DFT results

We ran HISS + one-dimensional multiphonon theory with HSE06 coupling on the C interstitial in monoclinic HfO<sub>2</sub> (net spin 1 μB at charge +1 and 0 μB at charge 0) (remark: near or past the s-wave limit, so it only shows fast capture; such values missed their lab check badly, and real capture can be far faster) and found that its direct multiphonon capture cross-section at 300 K (electron capture at charge +1) is 1.7e-14 cm².